{"formula": "w-AlN:Gd with Gd at 16.7% of cation sites", "case": "(0001) growth plane, +1% biaxial strain, disorder represented by a single quasi-random Al40Gd8N48 supercell", "xc": "r²SCAN", "remark": "not checked against measurements", "√(C33^D/ρ) [km/s]": 8.40}
{"formula": "Ge4Se3S", "sg": "#2", "case": "B_S center, chemically ordered alloy", "xc": "r2SCAN+rVV10 with HSE06 band edges", "highest stable charge state [e]": 1, "minimum stable charge state [e]": -3}